Simulation summary

crystal & case & theory & remark & mean θ_tilt (tail axis to surface normal) [°] \\
\hline
bare RuAl(110) & ordered monolayer of the thiol C6H5F9S (R-SH → RS* + ½ H2, R = 1H,1H,2H,2H-perfluorohexyl), 2.28 molecules per nm², 2 per cell & rev-vdW-DF2 & this kind of calculation missed its lab check; r2SCAN+rVV10's magnetism here may be an artefact; such tilts were far too large & 62.5 \\
bare RuO2(110) & ordered monolayer of the sulfonic acid C8H18O3S (R-SO3H → RSO3* + H*, R = octyl, H* on a surface anion), 5.1 molecules per nm², 2 per cell & rev-vdW-DF2 & this kind of calculation missed its lab check; r2SCAN+rVV10's magnetism here may be an artefact; such tilts were far too large; not every molecule is bonded to the surface; protons moved, so the layer isn't quite the equation's product; without spin, though the layer may be magnetic & 25.5 \\
Si(100)-(2×1), with one H on each dimer atom & ordered monolayer of the alkene C9H10 (Si-H* + R-CH=CH2 → Si-CH2CH2R*, R = benzyl), 3.38 molecules per nm², 2 per cell & rev-vdW-DF2 & this kind of calculation missed its lab check; such tilts were far too large & 54 \\
pristine (110) face of NiAl & ordered monolayer of the alkyne C14H26 (R-C≡CH → RCC* + ½ H2, R = dodecyl), areal density 3.46 nm⁻², 2-molecule supercell & rev-vdW-DF2 & this kind of calculation missed its lab check; such tilts were far too large & 54.5 \\
bare WC(0001), ending in W & ordered monolayer of the thiol C6H6S (R-SH → RS* + ½ H2, R = phenyl), areal density 3.9 nm⁻², 2-molecule supercell & rev-vdW-DF2 & this kind of calculation missed its lab check; such tilts were far too large; a ring has leant over, and binds through its carbons & 39.5 \\
(110) face of bare tantalum & ordered monolayer of the amine C4H11N (R-NH2 → RNH2*, R = butyl), areal density 3.72 nm⁻², 2-molecule supercell & rev-vdW-DF2 & this kind of calculation missed its lab check; such tilts were far too large & 56.5 \\
bare Au(111) & ordered monolayer of the alkyne C14H26 (R-C≡CH → RCC* + ½ H2, R = dodecyl), 3.92 molecules per nm², 2 per cell & rev-vdW-DF2 & this kind of calculation missed its lab check; such tilts were far too large; without the herringbone reconstruction & 49 \\
bare rutile TiO2(110) & ordered monolayer of the carboxylic acid C11H5F17O2 (R-COOH → RCOO* + H*, R = 1H,1H,2H,2H-perfluorodecyl, H* on a surface anion), areal density 3.49 nm⁻², 2-molecule supercell & rev-vdW-DF2 & this kind of calculation missed its lab check; sensitive to the slab's thickness; such tilts were far too large; protons moved, so the layer isn't quite the equation's product & 20.5 \\
bare wurtzite ZnO(10-10) & ordered monolayer of the amine C6H7N (R-NH2 → RNH2*, R = phenyl), areal density 2.39 nm⁻², 2-molecule supercell & rev-vdW-DF2 & this kind of calculation missed its lab check; such tilts were far too large & 63.5 \\
bare Ti(0001) & ordered monolayer of the amine C12H27N (R-NH2 → RNH2*, R = dodecyl), 3.85 molecules per nm², 2 per cell & rev-vdW-DF2 & this kind of calculation missed its lab check; r2SCAN+rVV10's magnetism here may be an artefact; such tilts were far too large; without spin, though the layer may be magnetic & 49 \\
pristine (100) face of TiN & ordered monolayer of the carboxylic acid C19H38O2 (R-COOH → RCOO* + ½ H2, R = octadecyl), areal density 4.48 nm⁻², 2-molecule supercell & rev-vdW-DF2 & this kind of calculation missed its lab check; such tilts were far too large & 36.5 \\
bare α-Al2O3(1-102) & ordered monolayer of the phosphonic acid C6H7O3P (R-PO(OH)2 → RPO3H* + H*, R = phenyl, H* on a surface anion), 2.74 molecules per nm², 2 per cell & rev-vdW-DF2 & this kind of calculation missed its lab check; such tilts were far too large; protons moved, so the layer isn't quite the equation's product & 54 \\